First-principles data

Al<sub>3</sub>B<sub>3</sub>P<sub>4</sub>As<sub>2</sub> (P3m1, no. 156), neutral missing B atom (next to 4 P), calculated in a cell of 48 atoms; r2SCAN (remark: doubtful); total magnetic moment per cell 0.997 μB
(100)-oriented Hf<sub>5</sub>C<sub>4</sub>N surface (C2/m, no. 12), thickness t = 4.7 Å; r2SCAN+D3(BJ); workfunction 4.35 eV
rocksalt scandium mononitride, neutral N self-interstitial, 32-site supercell, μ_Sc at the Sc-rich limit; r2SCAN; energy of formation 8.69 eV
CaCoNiSi2 (I-4m2), (100) surface, 7.7 Å film; r2SCAN+rVV10 (remark: doubtful: the cells may differ in a second way, such as a distortion that only some of them made, so their differences needn't come from the stated change); workfunction 4.25 eV
SrCa<sub>2</sub>Cu<sub>9</sub> (C2/m, no. 12); WC; density of states N(E) averaged over approximately E<sub>F</sub> ± 0.4 eV 0.428 states/eV per atom
Zr<sub>3</sub>PdAu<sub>2</sub>Zn<sub>3</sub> (P-62m, no. 189); BEEF-vdW; density of states N(E) averaged over approximately E<sub>F</sub> ± 0.4 eV 0.718 states/eV per atom
WRh<sub>3</sub> (Pmmn, no. 59); HISS; density of states N(E) averaged over approximately E<sub>F</sub> ± 0.2 eV 0.559 states/eV per atom
CaRuP, slab model of the (100) surface, slab thickness of about 12 Å, indexed in the ordered cell, Ca atoms nearest the surface replaced with Mg; HSE06; density of states N(E) averaged over approximately E<sub>F</sub> ± 0.2 eV 0.488 states/eV per atom
MgCd<sub>3</sub>Zn<sub>2</sub>Se<sub>6</sub> (P3m1, no. 156), neutral Zn-on-Cd antisite (site 1 of 3), supercell size: 48 atoms, reference: pure elements; PBEsol; energy of formation -0.19 eV
Pt2Cu2Al (R-3m), Au substituting for Pt, 1 in 14; MACE-MPA-0 (machine-learned potential); substitutional energy 0.34 eV
(11-20)-oriented AlGeP surface (P3m1, no. 156), thickness t = 3.9 Å; r2SCAN; average distance from each atom to its closest neighbor 2.310 Å; slab thickness d between the centres of the outermost atoms 2.665 Å; shortest interatomic distance d<sub>min</sub> 2.289 Å
Ti<sub>2</sub>TaRu<sub>3</sub> (Cmmm, no. 65); WC; computed bandgap energy 0.00 eV
TaMoNiAl (F-43m, no. 216); r2SCAN+rVV10; density of states N(E) averaged over approximately E<sub>F</sub> ± 0.2 eV 0.330 states/eV per atom; average v<sub>F</sub> 2.279 10⁵ m/s
Ni<sub>3</sub>Sb (Pm-3m, no. 221); r2SCAN; density of states N(E) averaged over approximately E<sub>F</sub> ± 0.4 eV 0.755 states/eV per atom
(010)-oriented Ti<sub>5</sub>MoC<sub>6</sub> surface (C2/m, no. 12), thickness t = 4.6 Å; PBEsol; workfunction 3.92 eV
HfZr2Ga2 (P4/mbm), (100) surface, 10.8 Å film; SevenNet-l3i5 (machine-learned potential); E<sub>surf</sub> 1.59 J/m2
(010)-oriented Rh<sub>2</sub>B surface (Pnma, no. 62), thickness t = 7.5 Å; SG4; density of states N(E) averaged over approximately E<sub>F</sub> ± 0.2 eV 1.064 states/eV per atom
(101)-oriented Ta<sub>5</sub>RhPt<sub>4</sub> surface (P4/mmm, no. 123), thickness t = 11.1 Å; PBEsol; E<sub>surf</sub> 3.01 J/m2
CaMgP<sub>2</sub>Te<sub>6</sub> (R3, no. 146); LDA (remark: doubtful: it includes the strain energy of another functional's geometry); formation enthalpy -0.41 eV atom⁻¹
CaLa<sub>2</sub>Te<sub>3</sub>, slab model of the (10-10) surface, approximately 12 Å thick, {211} in cubic notation; r2SCAN; workfunction 3.17 eV
Ta2RuCo2Ni3 (Amm2); r2SCAN+rVV10; total magnetic moment per atom 0.22 Bohr magnetons per atom
(100)-oriented Lu<sub>2</sub>TlF<sub>7</sub> surface (Cmmm, no. 65), thickness t = 10.3 Å; r2SCAN+SOC (remark: doubtful: it includes the strain energy of another functional's geometry); E<sub>surf</sub> 0.51 J/m2
Cd<sub>3</sub>ZnSeTe<sub>3</sub> (Pmm2, no. 25), Sb-for-Cd substitution (next to 1 Se and 3 Te), site fraction 1/12; LDA (remark: doubtful: it includes the strain energy of another functional's geometry); substitutional energy 2.19 eV
Cu<sub>2</sub>MoCl<sub>6</sub>, neutral missing Cl atom in a sheet, supercell size: 36 atoms, reference: pure elements; PET-OMat-S (machine-learned potential); energy of formation 2.11 eV
PuPt (Cmcm), (001) surface, 4.2 Å film; PBEsol; average distance from each atom to its closest neighbor 2.774 Å; slab thickness d between the centres of the outermost atoms 2.106 Å; shortest interatomic distance d<sub>min</sub> 2.774 Å
BaCu<sub>4</sub>As<sub>2</sub> (R-3m, no. 166), neutral missing Ba atom, supercell size: 28 atoms, reference: pure elements; LDA (remark: doubtful: it includes the strain energy of another functional's geometry); energy of formation 3.46 eV
FeZn<sub>2</sub>Al<sub>3</sub>Ga<sub>3</sub> (P-62m, no. 189); r2SCAN; formation enthalpy 0.04 eV atom⁻¹
Zr<sub>3</sub>Ti<sub>5</sub>N<sub>8</sub> (R-3m, no. 166), C-for-N substitution (site 3 of 4), doped with 4.17% carbon; TASK; density of states N(E) averaged over approximately E<sub>F</sub> ± 0.4 eV 0.353 states/eV per atom
Sr<sub>2</sub>Pd<sub>2</sub>In<sub>3</sub> (C2/m, no. 12); vdW-DF2; density of states N(E) averaged over approximately E<sub>F</sub> ± 0.4 eV 0.527 states/eV per atom
Mg<sub>3</sub>MoN<sub>4</sub> (Pmn2<sub>1</sub>, no. 31), Ag-for-Mg substitution (site 1 of 2), site fraction 1/12; mBJ; total magnetic moment per cell 1 μB; maximum site-projected spin moment 0.261 μB
ZrTiPdIn (P4mm, no. 99); r2SCAN; density of states N(E) averaged over approximately E<sub>F</sub> ± 0.2 eV 0.980 states/eV per atom; average v<sub>F</sub> 2.743 10⁵ m/s
(110)-oriented MoReS<sub>2</sub>Te<sub>2</sub> surface (Imm2, no. 44), thickness t = 10.0 Å; vdW-DF-cx (remark: doubtful: it includes the strain energy of another functional's geometry); E<sub>surf</sub> 0.75 J/m2